TaNi2Pd (space group P21/m) by r2SCAN => shear modulus μ 98 GPa, Young's modulus E 258 GPa
Mg2AlSbO6 (space group R3) by r2SCAN => shear modulus μ 100 GPa, Young's modulus E 252 GPa
TcIn26P26Se (space group F-43m) by r2SCAN+rVV10 => shear modulus μ 31 GPa, Young's modulus E 81 GPa
La5Nb2O12 (space group C2/m) by r2SCAN => shear modulus μ 56 GPa, Young's modulus E 148 GPa